Calculated properties

r2SCAN + spin-orbit coupling gives CuNaSe (#129) a valence-band spin splitting Δ<sub>v</sub> of 0.00 meV, a coefficient α of the SOC-induced valence-band spin splitting of 0.00 eV Å, a spin-orbit-induced spin splitting in the conduction band of 0.00 meV and a spin-splitting parameter α of the conduction band of 0.00 eV Å.

r2SCAN meta-GGA predicts that CuPtTa (#44) has an absorptive part ε<sub>2</sub> of the interband dielectric function averaged from 800 to 2500 nm of 22.

r2SCAN + spin-orbit coupling gives FrKI2 (R-3m) a valence-band spin splitting Δ<sub>v</sub> of 0.00 meV, a coefficient α of the SOC-induced valence-band spin splitting of 0.00 eV Å, a spin-orbit-induced spin splitting in the conduction band of 0.00 meV and a spin-splitting parameter α of the conduction band of 0.00 eV Å.

r2SCAN+rVV10 predicts that Ca3CeTh2As6 (C2/m) has a V/N of 27 Å³/atom.

r2SCAN meta-GGA gives Ga<sub>2</sub>HfMgPd<sub>2</sub> (#164) a V/N of 17 Å³/atom.

r2SCAN meta-GGA gives EuHgSn (P63mc) a ħω_p (intraband, unscreened) of 1.61 eV, a lowest principal unscreened plasma frequency of 1.15 eV, a lowest plasmon energy ħω_pl of 11.29 eV, a solar absorptance of an opaque sample of 44 %, a daylight transmission at 10 nm thickness of 12 % and a hyperbolic bandwidth of 0.00 eV.

r2SCAN meta-GGA gives AsRuV (#62) a first-neighbor distance r(Ru–As) of 2.39 Å and a first-neighbor distance r(V–As) of 2.63 Å.

r2SCAN+rVV10 predicts that N<sub>2</sub>SbSe<sub>2</sub> (#12) has a D(E<sub>F</sub>) of 0.47 per eV per atom.